GW (G0W0@r2SCAN) gives wolframite-type TaScO4 (No. 13) a calculated bandgap of 6.10 eV.
r2SCAN gives an Y-for-Zr substitution (11-fold site) in Bi2Zr6As (No. 157) (1 in 18) a cell length a of 7.742 angstrom, a unit cell dimension c of 3.950 angstrom, a mean distance between the dopant and its 11 nearest neighbours of 3.261 angstrom and a volumetric strain based on volume per atom of 1.097 %.
OFR2 gives neutral antisite Ge on the Cu sublattice (next to 12 Cu) in Cu7Ge (No. 225) (32-atom cell) a D(E) averaged from about 0.4 eV below to about 0.4 eV above EF of 0.312 states/eV per atom.
SevenNet-l3i5 (machine-learned potential) gives Ga3Ag3Ca (No. 11) an enthalpy of formation of -0.26 eV atom⁻¹.